DFT results

At the LAK on r2SCAN geometries level, a Zn atom (bonded to 4 O; 3.76 Å from the defect) at interstitial H (charge -1; as a hydroxyl; nearest metals Zn at 2.3 Å, In at 2.4 Å, Zn at 2.4 Å, Zn at 2.5 Å and Zn at 2.8 Å) in InGaZnO$_{4}$ in the amorphous phase (remark: such values missed their lab check; a learned potential made the glass; it may ionize in a larger cell; metals trap two of the electrons, and in HSE06 such forms are almost never as stable as charge +1; includes a lasting rearrangement of the glass; the sign means little, as η is near 1) shows an electric quadrupole interaction constant C_Q(⁶⁷Zn) of 25.6 MHz. According to HSE06 on r2SCAN geometries, a Zn atom (bonded to 5 O; 3.82 Å from the defect) at an O vacancy (charge 0; the missing O was bonded to 2 Ga and 1 Zn; nearest metals Ga at 1.4 Å, Ga at 1.6 Å, Zn at 1.7 Å, Ga at 3.1 Å and Ga at 3.5 Å) in amorphous multicomponent oxide with In, Ga and Zn cations in a mole ratio of 1:1:4 (remark: such values missed their lab check; a learned potential made the glass) has an electric quadrupole interaction constant C_Q(⁶⁷Zn) of 29.7 MHz.